TiPt4Al in #65
functional: EAM (force field)
remark: doubtful: it relaxed to a cell whose proportions differ from the given one's by over 8%; without LO-TO splitting
highest zone-center phonon frequency: 303 cm⁻¹

NbCo2Pt in #225
functional: HSE06
volume: 14.1 Å³ per atom